DFT results

With HSE06 on r2SCAN geometries, we obtain for an O atom (neighbours Ga at 1.86 Å (which has 4 O), In at 2.04 Å (5 O), In at 2.12 Å (4 O); 2.6 Å from the defect) at an O vacancy holding one H (charge 0; as H on metal; the missing O was bonded to 2 In and 1 Ga; nearest metals Ga at 1.7 Å, In at 2.7 Å, Zn at 3.3 Å, Ga at 3.3 Å and In at 3.4 Å) in low-density a-InGaZnO4 model with ρ = 4.75 g·cm⁻³ (remark: not checked against measurements; a learned potential made the glass) an isotropic ¹⁷O hyperfine coupling of -52.6 MHz, a principal ¹⁷O hyperfine value (smallest in size) of -42.7 MHz, a principal ¹⁷O hyperfine value (middle in size) of -42.9 MHz and a principal ¹⁷O hyperfine value (largest in size) of -72.1 MHz.